Simulation summary

According to r2SCAN with a full core hole, an O atom (neighbours In at 2.18 Å (which has 6 O), In at 2.23 Å (5 O), In at 2.28 Å (6 O), In at 2.29 Å (6 O)) in a-In-Zn-O (cation ratio In:Zn = 5:1) (defect-free, quenched sample 5, 1 eV broadening, energy scale calibrated to ZnO's measured peak) (remark: such values missed their lab check; a learned potential made the glass) has an O K-edge XANES onset energy at σ = 0.25 Mb of 531.39 eV, an O K-edge absorption centroid position in the 528–548 eV window of 537.98 eV, a position of the 1st of 3 absorption peaks at the O K edge of 533.7 eV, an O K-edge absorption peak energy (2nd of 3 peaks) of 537.3 eV and an energy position of peak 3 of 3 in the O K-edge absorption spectrum of 544.7 eV.

At the HSE06 ΔSCF on r2SCAN+rVV10 geometries level, an F atom (bonded to Zn of the surface; accepting an H bond from O) of reacted NF3 (split into NO (with O from the slab, on O) and 3 × F (on Zn)) on (0001)-oriented wurtzite-phase ZnO, surface-hydroxylated to 5.6 bridging OH groups/nm² (coverage 0.92 per nm²) (remark: its lab check passed, but had no case like this; the slab has an unscreened polarization field; the slab's own field lowers the top's lines by roughly 0.2 eV against the substrate's; other products may be lower) shows a F 1s core ionization energy (relative to the vacuum level of the surface with no adsorbate, calibrated using one experimental peak) of 686.79 eV.

At the ωB97M(2) with measured sublimation enthalpies level, the conversion of WF6(g) + 3/2 (CH3)3CNH2(g) to W(s) + 9/8 CH3C(CH2)CH3(g) + 3/2 HCN(g) + 6 HF(g) (remark: the same calculation in ωB97M-V missed its lab check) shows an enthalpy of reaction at 298 K of 6.11 eV.

According to HSE06-D3(BJ)//r2SCAN+rVV10, the etch step (*Si)SiI3 + I(g) → *Si• + SiI4(g) (I• breaking the last Si-Si back bond; once the site has reacted with 2 HI) on mono-H-terminated Si(111), one H per top-layer Si (1.15 nm² cell) (remark: not checked against measurements; without the halogen atom's spin-orbit coupling) has a pre-reaction adsorption energy, negative for a bound state of -0.68 eV.

According to HSE06 hybrid DFT, interstitial Li adjacent to a N substitutional on O in alpha-quartz silicon(IV) oxide (space group P3221, trigonal) (charge +1, spin 1/2, about C1 symmetry, nucleus: O with 2 Si at 1.60 to 1.62 Å, 2.67 Å from the atom with the most spin) has a PAW-sphere p spin population of the atom of 0.023 electrons.

At the r2SCAN ΔSCF on r2SCAN+rVV10 geometries level, a Cl atom (in Cl3W; bonded to W, and to 2 Rh of the surface) of the adsorbed product of the step WCl4* → WCl3* + Cl* (earlier: WCl5 dissociates at its bond to Cl) on adsorbate-free Rh (111) facet (coverage 1.01 per nm²) (remark: its lab check passed, but had no case like this; the product may have lower forms) shows a binding energy of the Cl 2p3/2 photoemission line (zero at the Fermi level, calibrated using one measured line) of 198.84 eV.

At the B2GP-PLYP-D3(BJ)//ωB97X-D3(BJ) level, the gas-phase dissociative ionization e⁻ + HfH(NMe2)2 → HfH(NMe2) + NMe2⁺ (rearranged) + 2 e⁻ (remark: not checked against measurements; the spin-orbit correction may lower a closed shell slightly too much) shows a thermochemical threshold at 0 K of 9.81 eV.

At the RPBE//rev-vdW-DF2 level, AlH(CH3)2 on Al/Ir-terminated IrAl(110) with 7.8 preadsorbed Cl atoms/nm² (1.02 nm² cell) (remark: the same calculation in rev-vdW-DF2 missed its lab check on clean surfaces; an adsorbed state may be short-lived; it may split as it lands; a bond is so stretched that an adsorbate may be little more than its pieces; it binds differently on the clean surface) shows a shift in adsorption energy vs. the clean surface (positive if weaker) of 1.44 eV.

At the rev-vdW-DF2//r2SCAN+rVV10 level, the reaction Ga(CH3)3(g) → Ga(CH3)2* + CH3* (dissociative adsorption; Ga(CH3)2 goes to the N atom and CH3 to the In atom) at two bonded surface atoms (bare In and bare N) on clean GaN(10-10) (1.32 nm² cell) (remark: not checked against measurements) shows an adsorption energy prior to reaction, negative for binding of -1.56 eV and a reaction energy from separated reactants to product of -2.53 eV.

At the PBE0-D3(BJ) on r2SCAN+rVV10 geometries level, the reaction Ge-O + NH3 → Ge-NH2 + H-O of one molecule with one Ge-O bond in GeO2 in non-crystalline form (at one 1.77 Å bond picked as typical, with the attacked Ge bonded to 4 O, and the leaving O to 2 Ge at an angle of 113° to the bond) (remark: not checked against measurements; a learned potential made the glass; other bonds change too) shows a relative energy ΔE of the reactant complex (free gas + empty glass = 0) of -1.10 eV.

According to r2SCAN on r2SCAN+rVV10 geometries, a C atom (bonded to 2 H, C and Si) of intact adsorbed (3-aminopropyl)triethoxysilane on bare Mo(110) (coverage 0.65 per nm²) has a Bader effective charge of carbon in the ground state of -0.78 e, a final-state partial charge on C from Bader analysis, including the charge of the core hole of -1.38 e and a core-hole-induced increase in the adsorbate's Bader electron count (overestimates CT) of 0.62.

At the r2SCAN meta-GGA level, Ta dissolved in trimolybdenum silicide (space group Pm-3n, cubic) (rich limits set by the pure elements or spontaneous vacancies, ignoring other compounds) (remark: this method missed its lab check; this route is in doubt) shows an equilibrium activation energy Q for diffusion via Mo vacancies in the Mo-rich limit, measured from its lowest-energy site of 5.53 eV and a Q (V_Mo mechanism, equilibrium, Si-rich, from the most stable site) of 5.09 eV.

At the rev-vdW-DF2 level, the band of the bend of OH bonded to three La (the highest in wavenumber of 4 such; one mode per cell) at the reacting site after the step O-H* + O-HfCl3* → (O)2HfCl2* + HCl (earlier: HfCl4 binds at O-H and loses Cl as HCl) on hydroxylated hexagonal La2O3(0001) at a coverage of 10.0 OH per nm² (1.2 nm² cell) (remark: not checked against measurements; one of several forms of this termination; the product may have lower forms) shows an IR band intensity per simulation cell (electric field along the surface normal) of 0.8 km/mol.

At the r2SCAN meta-GGA level, an O atom (bonded to 1 Ga and 2 Zn; to 2 Ga and 1 Zn without the defect; 3.95 Å from the defect) at an O vacancy (charge +2; the missing O was bonded to 3 Ga; nearest metals Ga at 1.7 Å, Ga at 1.9 Å, Ga at 2.5 Å, Ga at 3.3 Å and Zn at 3.3 Å) in a-Ga-Zn-O (cation ratio Ga:Zn = 2:1) (remark: such values missed their lab check; a learned potential made the glass; includes a lasting rearrangement of the glass) shows a ¹⁷O C_Q of 5.77 MHz and an EFG asymmetry parameter η of 0.61.

At the PBEsol on HSE06 geometries level, a Pd substitutional on Al in wurtzite aluminium nitride (space group P63mc, hexagonal) (charge +1, spin 1, about C3v symmetry, nucleus: Pd with 4 N at 2.00 to 2.05 Å, part of the defect and with the most spin) shows a net spin within the atom's Voronoi cell of 0.758 electrons.

According to B3LYP-D4/C-PCM with no outer waters, aqueous-phase [Hf(C2H4NO2)2(OH)3]− (pentagonal bipyramidal, singlet, ligand bound by 2 amine N and 2 carboxyl O; ligand, in any protonation state: glycinate) has a Hf–O(carboxy) bond length, shortest of 2.228 angstrom, a longest Hf–O coordination bond length to a carboxyl donor atom of 2.253 angstrom, a shortest interatomic distance from Hf to the ligand's amine N of 2.394 angstrom, a longest Hf–N bond to the ligand's amino group of 2.407 angstrom, a minimum Hf–OH bond distance of 2.056 angstrom and a longest Hf–O(hydroxo) distance of 2.072 angstrom.

At the r2SCAN+rVV10 level, a CuInP2S6-type monolayer of CuInP2Se6 (at -2% biaxial strain, uniform polarization reversal at fixed lattice, starting with the dipole pointing up, s is the path length over all atoms) (remark: not checked against measurements) shows a vertical position of the mobile cation relative to the layer centre (positive up) at s = 0.36 Å of 0.94 angstrom, a vertical position of the mobile cation relative to the layer centre (positive up) at s = 0.74 Å of 0.60 angstrom, a vertical position of the mobile cation relative to the layer centre (positive up) at s = 1.05 Å of 0.33 angstrom, a vertical position of the mobile cation relative to the layer centre (positive up) at s = 1.47 Å of 0.03 angstrom, a vertical position of the mobile cation relative to the layer centre (positive up) at s = 1.69 Å of 0.05 angstrom and a vertical position of the mobile cation relative to the layer centre (positive up) at s = 1.94 Å of 0.00 angstrom.

At the HSE06 on r2SCAN geometries level, an O atom (bonded to 3 In and 1 Zn; 3.16 Å from the defect) at an O vacancy holding two H (charge 0; as two H on metals; the missing O was bonded to 2 In and 2 Zn; nearest metals In at 2.1 Å, Zn at 2.2 Å, Zn at 2.4 Å, In at 2.8 Å and Zn at 3.0 Å) in amorphous In-Zn oxide (In:Zn = 1:2) (remark: such values missed their lab check; a learned potential made the glass; includes a lasting rearrangement of the glass; the sign means little, as η is near 1) shows a ¹⁷O C_Q of 2.27 MHz.

At the HSE06 ΔSCF on r2SCAN geometries level, a Te substitutional on As adjacent to a Cu substitutional on Ga in cubic gallium monoarsenide (charge -1, atom: Te with 1 Cu at 2.56 Å and 3 Ga at 2.64 Å, part of the defect) (remark: such values missed their lab check, which had only other elements; one k-point can split like atoms by about 0.3 eV) shows a Te 3d core-level binding energy shift relative to substitutional Te on the As site in charge state +1 of -0.78 eV.

At the HSE06 hybrid DFT level, a Rh substitutional on Si in 4H-carborundum (space group P63mc, hexagonal) (4H polytype, charge -2, spin 3/2, on the hexagonal site of Si, about C3v symmetry, nucleus: Si with 4 C at 1.82 to 1.91 Å, 3.09 Å from the atom with the most spin, mean of 3 alike) (remark: the isotropic part lacks core polarization) shows a weakest principal silicon-29 hyperfine coupling of -5.38 MHz, a middle principal silicon-29 HFC value by magnitude of -6.12 MHz and a silicon-29 hyperfine interaction along the principal axis of strongest coupling of -6.79 MHz.

At the DFT (PBEsol) level, ZB AlN containing 8.33% calcium and 8.33% tin (cation basis) (stress-free, one quasi-random Al40Ca4Sn4N48 cell) (remark: not checked against measurements) shows an energy relative to the wurtzite phase of 34.2 meV per formula unit.

According to DD-PBE0 on HSE06 geometries, C on O's site next to Si on Hf's site in HfO2 (space group Pca21) (charge -1, spin 1/2, on the O site with 4 Hf at a mean 2.18 Å, about C1 symmetry, nucleus: Hf with 6 O at 2.04 to 2.35 Å and 1 C at 2.33 Å, 2.33 Å from the atom with the most spin) (remark: this charge is never the stable one; the electron may be partly the host's own; the isotropic part lacks core polarization) has an isotropic component of the ¹⁷⁷Hf hyperfine tensor of 74.7 MHz and a ¹⁷⁷Hf anisotropic hyperfine parameter b (A∥ = a + 2b) of 10.2 MHz.

According to r2SCAN meta-GGA, Al on Ga's site next to a vacancy of Ga in wurtzite GaN (space group P63mc) (charge -2, C1 symmetry, local vibrational mode: the highest of 5 found about its light atoms, mainly a stretch of N-Al) has a harmonic vibrational wavenumber of 845 cm-1 and a harmonic wavenumber after ¹⁴N → ¹⁵N isotope substitution at an N site 1.80 Å from the defect Al atom of 824 cm-1.

According to r2SCAN meta-GGA, a Ga atom (with a share of the trapped electrons; neighbours O at 1.86, 1.89 and 1.94 Å; nearest metal Ga at 2.47 Å; 3.79 Å from the defect) at interstitial H (charge -1; as a hydroxyl; nearest metals Zn at 2.4 Å, Zn at 2.5 Å, Ga at 2.6 Å, Zn at 2.7 Å and Ga at 3.2 Å) in a-Ga-Zn-O (cation ratio Ga:Zn = 1:2) (remark: a learned potential made the glass; the structure isn't a minimum in HSE06; metals trap two of the electrons, and in HSE06 such forms are almost never as stable as charge +1; includes a lasting rearrangement of the glass) has a change in s-orbital occupation in the atomic sphere relative to the same atom in the defect-free structure of 0.09.

At the LAK on r2SCAN geometries level, an O atom (bonded to 3 In and 1 Ga at 1.85 to 2.54 Å) in a-In-Ga-O (cation ratio In:Ga = 2:1) (defect-free, quenched sample 7) (remark: such values missed their lab check; a learned potential made the glass) shows a ¹⁷O C_Q of 3.37 MHz.

According to optB88-vdW//rev-vdW-DF2, surface Al–N(CH3)2 bond scission, Al(N(CH3)2)3Cl* → Al(N(CH3)2)2Cl* + N(CH3)2*, on the Al-terminated (110) surface of D023 ZrAl3 (remark: the same calculation in rev-vdW-DF2 missed its lab check) has a reaction barrier measured from the adsorbed reactant of 0.38 eV.

At the ωB97M-V//ωB97X-D3(BJ) level, gaseous ZrF4(PH3) (name: tetrafluoro(phosphine)zirconium) (remark: not checked against measurements) shows an adiabatic electron affinity for forming the anion as weakly bound fragments of 0.35 eV and a vertical electron detachment energy of the weakly bound anionic fragment complex of 2.00 eV.

According to HSE06-D3(BJ)//r2SCAN+rVV10, the reaction N-Ti(NMe2)3* + N2H4 → N-Ti(NMe2)2(NHNH2)* + HNMe2 (co-reactant's ligand exchange; following N-H* + Ti(NMe2)4 → N-Ti(NMe2)3* + HNMe2; the grafted Ti is bonded to one NH of the surface) on β-Si3N4(0001) (NH2: 6.0/nm², NH: 6.0/nm²) (1.50 nm² cell) (remark: r2SCAN+rVV10 missed its lab check on barriers) has an intrinsic activation energy (adsorbed state to transition state) of 0.96 eV, a saddle-point energy relative to the reactant asymptote of 0.39 eV, a reverse energy barrier from the product state before desorption of 0.28 eV and an overall energy barrier including desorption (largest rise from any state to a subsequent one) of 0.96 eV.

At the harmonic transition-state theory on rev-vdW-DF2 level, the reaction Ru(dmpd)2* → Ru(dmpd)* + dmpd* on Ru(10-15) precovered with 5.9 CO per nm² (1.69 nm² cell, dmpd: 2,4-dimethylpentadienyl) (remark: this method missed its lab check on clean surfaces' barriers; a lower path may have been missed; any barrier to entering the layer is left out; DFT didn't follow the whole path; may be too fast, as any rise to the separated fragments isn't counted) shows a log10 of the reactive uptake coefficient at 300 °C, excluding site blocking by the layer of 0.0.

At the r2SCAN-D4//ωB97X-D3(BJ) level, an intermediate of the gas-phase ligand exchange Pt(acac)2 + AlI3 → Pt(acac)I + Al(acac)I2 (singlet, with both the old and the new bonds, off the path; acac: acetylacetonate) (remark: not checked against measurements) shows a H − H(separated reactants) at 298 K of -143.0 kJ/mol.

At the r2SCAN+rVV10//rev-vdW-DF2 level, the Ti(CH3)Cl3* + SiI3* → Ti(CH3)Cl2* + SiClI3* step on the (0001) surface of Ti5Si3 with mixed Si/Ti termination (remark: the same calculation in rev-vdW-DF2 missed its lab check; run without spin, with rev-vdW-DF2's change with spin added; the program warned about an electronic state; only an estimate, as no saddle converged) shows an E_act vs. separately adsorbed reactants of 1.89 eV.

At the HSE06 on r2SCAN geometries level, an O atom (bonded to 2 Ga and 1 Zn; 3.23 Å from the defect) at an O vacancy (charge 0; the missing O was bonded to 1 Ga and 3 Zn; nearest metals Zn at 1.5 Å, Ga at 2.2 Å, Zn at 2.4 Å, Zn at 2.6 Å and Ga at 3.1 Å) in amorphous In-Ga-Zn oxide (In:Ga:Zn = 1:3:6) (remark: such values missed their lab check; a learned potential made the glass; it may ionize in a larger cell) shows a ¹⁷O C_Q of 4.46 MHz.